{"formula": "reaction MoH2(Cp)* → MoH2* + (Cp)* on Si-terminated tetragonal MoSi2(112)", "xc": "rev-vdW-DF2", "remark": "a much lower path may exist; the saddle is mainly another motion than the bond's breaking", "length of the breaking Mo-C bond in the transition state [angstrom]": 2.66, "magnitude of the imaginary frequency at the transition state in the rigid-slab approximation [cm-1]": 156, "Q_ads^TS (Bader, net) [e]": -0.87, "ZPE correction to E_a,fwd [eV]": -0.11}
{"formula": "elementary step MoO(CH3)Cl2* + H* → MoOCl2* + CH4* on Mo(110)", "xc": "rev-vdW-DF2", "remark": "a lower path, on which other bonds change too, may exist; the barrier may be far too high, as the path may not begin at the reactant's lowest pose; further bonds break past the saddle", "length of the breaking Mo-C bond in the transition state [angstrom]": 2.43, "d(C–H) at the transition state for the incipient bond [angstrom]": 1.34, "magnitude of the imaginary frequency at the transition state in the rigid-slab approximation [cm-1]": 730, "Q_ads^TS (Bader, net) [e]": -1.62, "ZPE correction to E_a,fwd [eV]": -0.02}